| Crystal | Symmetry | Theory | Remark | Theoretical band gap E<sub>g</sub> [eV] |
|---|---|---|---|---|
| GeSc<sub>2</sub>Se<sub>4</sub> | R3m, no. 160 | optB88-vdW | doubtful: the gap is so narrow that the bands may be crossed or inverted | 0.12 |